DFT results

r²SCAN+rVV10//rev-vdW-DF2 predicts that the reaction Rh(MeCp)* → Rh(cyclo[C(CH2)CHCHCHCH])* + H* on Rh(211) (remark: the same calculation in rev-vdW-DF2 missed its lab check; the slab's lower magnetic state isn't used) has an activation barrier relative to the adsorbed reactant of 0.57 eV.
rev-vdW-DF2 predicts that the reaction SiH4* + F* → SiH3* + HF* on Mo(110) precovered with 10.7 F per nm² (1.12 nm² cell) (remark: not checked against measurements; the layer rearranges into a higher form than its reference, and a lower one may exist; an adsorbed state may be short-lived; it may split as it lands; the layer has a lower arrangement that the search missed) has a ΔE_rxn (species adsorbed separately) of 0.14 eV.
B2GP-PLYP-D3(BJ)//ωB97X-D3(BJ) gives the polar dissociation of an isolated GaClI2 molecule to GaClI⁺ and I⁻ by electron impact (remark: not checked against measurements) a thermochemical threshold at 0 K of 7.63 eV.
HSE06 predicts that oxygen-site nitrogen (N_O) in tetragonal BTO [#99] (Wyckoff position 2c, 2-fold coordinated by Ti, mean distance 1.99 Å, elemental reservoirs) (remark: the perfect host is probably unstable at 0 K; an unsure finite-size correction; not checked against measurements) has a defect formation energy at the valence band maximum (q = +5) of -1.35 eV.